Computed values

## amorphous InGaZnO<sub>4</sub> with a low mass density of 5.53 g cm⁻³, In atom (neighbours O at 2.15, 2.15, 2.18, 2.22, 2.30 and 2.45 Å; H at 2.15 Å; nearest metal Zn at 2.93 Å; 2.15 Å from the defect) at interstitial H (charge 0; as H on metal; nearest metals Zn at 1.8 Å, In at 2.2 Å, In at 3.0 Å, Zn at 3.1 Å and Zn at 3.3 Å)
LAK on r2SCAN geometries results
remark: a learned potential made the glass; the structure isn't a minimum in HSE06; this form is never the stable one in HSE06
integrated s spin density within the atom's PAW sphere: -0.006 electrons
p component of the local spin magnetization in the PAW sphere: -0.001 electrons
n<sub>d</sub>↑ − n<sub>d</sub>↓ in the atom's PAW sphere: 0.006 electrons